{"formula": "orthorhombic HfPt", "sg": "Cmcm, orthorhombic", "case": "at the lattice parameters of TiPt", "xc": "DFT (PBEsol)", "⟨d_NN⟩ [Å]": 2.610, "⟨d⟩ from the Hf site to its 9 NNs [Å]": 2.728}